DFT results

ZrTaC (space group F-43m), (311) surface
functional: r²SCAN
E_surf: 2.39 J/m^2

cubic Zn3BeO4 (zinc beryllium oxide) (space group P-43m), no spin
functional: r²SCAN+rVV10
mass per unit volume: 5.45 g/cm3
atomization energy per atom: 4.49 eV/atom

monoclinic BGdO5Si (space group P21/c)
functional: r²SCAN
bulk modulus B_0: 155 GPa

monoclinic Cd2Na3O6Sb (space group C2/c)
functional: r²SCAN
volume per atom: 12.6 Å^3/atom

orthorhombic AlSbTeZn (space group Pmn21)
functional: DD-r²SCANH with spin-orbit coupling
theoretical electronic band gap: 2.15 eV

monoclinic AlGa2Hg2InS8 (space group C2)
functional: r²SCAN
bulk modulus B_0: 40 GPa

MnAu3Sn4 (space group P-3m1)
functional: r²SCAN
shear modulus: 26 GPa
tensile modulus: 70 GPa

triclinic HgF2·H2O (space group P-1)
functional: HSE
theoretical electronic band gap: 3.62 eV

monoclinic BO4Pa (space group C2/m), (100) surface
functional: r²SCAN+rVV10
E_surf: 0.35 J/m^2

orthorhombic S2Sc2Se (space group Immm), Sc-site Mg (Mg_{Sc})
functional: the study of a defect (r²SCAN, against HSE06's band edges, with one trapped carrier's self-interaction removed)
dopant formation energy at mid-gap: 0.51 eV

Y4GaTe3 (space group P63/mmc)
functional: r²SCAN
volume per atom: 28.9 Å^3/atom

rhombohedral tungsten telluride (space group R3m)
functional: r²SCAN+rVV10
volume per atom: 26.0 Å^3/atom

tetragonal Li-Sr-Mg compound Li4SrMg4 (space group I4/mmm)
functional: r²SCAN
magnetic moment: 0.00 μB/atom

chalcopyrite magnesium silicon phosphide, Si-site B (B_{Si})
functional: r²SCAN, against HSE06's band edges
E_C − E_D: 1.47 eV
acceptor energy level E_A measured from the top of the valence band: 0.53 eV
min(E_T − E_V, E_C − E_T) for the deepest defect level: 0.53 eV
defect-related photoluminescence (PL) peak energy: 1.22 eV
classical capture barrier height in the configuration coordinate diagram: 1.13 eV

tetragonal Sr-Cu-Al compound SrCu2Al2 (space group I4/mmm)
functional: r²SCAN
bulk modulus B_0: 66 GPa

hexagonal Hf5In2B8 (hafnium indium boride) (space group P-6m2), (0001) surface
functional: r²SCAN
E_vac − E_F: 3.99 eV

orthorhombic La-Rh compound La6Rh5 (space group Pnnm), (201) surface
functional: r²SCAN
E_surf: 1.01 J/m^2

tetragonal AlOs2Re3V3W (space group I4/mmm)
functional: r²SCAN
volume per atom: 14.0 Å^3/atom

tetragonal AgCuAl2Te4 (silver copper aluminum telluride) (space group I-4)
functional: r²SCAN+rVV10
ΔE_f: -0.39 eV/atom

hexagonal GeS5Sc6 (space group P6322)
functional: GGA-PBEsol
bulk modulus B_0: 103 GPa

cubic FNaO7Sr7 (space group P213)
functional: GGA-PBEsol
ΔE_f: -2.75 eV/atom

triclinic As11Bi5O23 (space group P1)
functional: G0W0 with spin-orbit coupling
theoretical electronic band gap: 3.61 eV

tetragonal Pt-Ag-In compound Pt5Ag2In (space group P4/mmm)
functional: r²SCAN
theoretical electronic band gap: 0.00 eV

tetragonal Cr12FeSi26 (chromium iron silicide) (space group I4/m)
functional: r²SCAN
mass per unit volume: 5.17 g/cm3
energy relative to competing phases: 24 meV/atom
atomization energy per atom: 4.55 eV/atom
density of states at the Fermi energy: 0.15 per eV per atom

monoclinic Li7Ag2As3 (lithium silver arsenide) (space group Cc)
functional: r²SCAN+rVV10
magnetic moment: 0.00 μB/atom

Li2BeO2 (space group Pna21)
functional: r²SCAN
magnetic moment: 0.00 μB/atom

Cs2SrF4 (space group I4/mmm)
functional: r²SCAN
shear modulus: 14 GPa
tensile modulus: 37 GPa

Lu4GeC2 (space group R-3m)
functional: r²SCAN+D4
theoretical electronic band gap: 0.00 eV

orthorhombic Al2CuLiP4Rb4 (space group Pmm2)
functional: r²SCAN+rVV10
volume per atom: 25.9 Å^3/atom

monoclinic calcium metavanadate (space group C2/m)
functional: r²SCAN+rVV10
ΔE_f: -2.84 eV/atom
lab value: formation enthalpy -2329.3 kJ/mol, or -2.6824 eV/atom (single crystal, 298 K)

manganese(II) titanate-II
functional: HSE
theoretical smallest valence-to-conduction band separation at the same k-point: 3.47 eV
mass per unit volume: 4.70 g/cm3
energy relative to competing phases: 39 meV/atom
lab value: density 4.68 g/cm³ (LiNbO3 structure (MnTiO3-II))

triclinic Hg4Ti6Ta4O25 (mercury titanium tantalum oxide) (space group P-1)
functional: r²SCAN+U
magnetic moment: 0.00 μB/atom